PBEsol on HSE06 geometries run on monoclinic hafnium oxide (space group P21/c), Nb–S complex (Nb_Hf–S_O), charge -1, spin 1, on the O site with 3 Hf at a mean 2.08 Å, about C1 symmetry, nucleus: Nb with 6 O at 2.16 to 2.25 Å and 1 S at 2.34 Å, part of the defect and with the most spin finished: Voronoi spin population of the atom = 1.262 electrons